According to PBEsol, the bcc Mo Σ57 (445)[1-10] symmetric tilt grain boundary (remark: not checked against measurements) has a work of separation into two free surfaces of 4.72 J/m². At the r2SCAN+rVV10 level, one Cd atom on free-standing monolayer 1T-PtSe2 with one Se vacancy in the upper face (at the transition state for passing through) shows a h above the central plane of the sheet of -0.59 angstrom, an atoms-in-molecules (AIM) charge on Cd of 0.74 e, a Cd magnetic moment (Hirshfeld) of 0.00 μ_B, a total magnetisation of 0 μ_B, a nearest-neighbour Cd–Se distance of 2.57 angstrom and a nearest-neighbour Cd–Pt distance of 2.59 angstrom. At the ωB97X-D3(BJ) level, gaseous Mo(CO)2(NH3)⁻ (doublet, anion of: amminedicarbonylmolybdenum) shows a vibrational zero-point energy of 1.489 eV. At the r2SCAN-D4//ωB97X-D3(BJ) level, the gas-phase dissociative electron attachment e⁻ + BMe(OtBu) → BMe + OtBu⁻ (remark: not checked against measurements) shows a thermodynamic energy threshold E_thr at 0 K of 3.25 eV. At the HSE06 level, a substitutional Si atom (SiGe) in diamond-cubic Ge (at the measured lattice, charge 0, Td symmetry) shows a mean Si–Ge distance over 4 neighbors of the defect Si atom in a 64-site cell with one k-point of 2.408 angstrom. At the scalar-relativistic PBE0 level, a neutral Li atom interacting with a neutral Ru atom in vacuum (lowest electronic state found, classical scattering by the repulsive part of the potential, by centre-of-mass energy) (remark: not checked against measurements) shows a σm at 100 eV of 1.89 Å², a σm at 300 eV of 1.01 Å², a σm at 1000 eV of 0.444 Å² and a σm at 3000 eV of 0.173 Å². According to r2SCAN-D4//ωB97X-D3(BJ), the exchange reaction AlH(CH3)2(g) + Zn(C2H5)2(g) → AlH(C2H5)(CH3)(g) + Zn(C2H5)(CH3)(g) (remark: not checked against measurements; the saddle lies below the separated products; part of the path wasn't followed, so the barrier may be higher) has a singlet TS enthalpy at 298 K with respect to the isolated reactants of -52.4 kJ/mol. At the rev-vdW-DF2 level, the reaction CHNH* → CNH* + H* on Al-terminated RuAl(100) (remark: this method missed its lab check) shows an energy barrier for the surface reaction from the adsorbed initial state of 1.02 eV.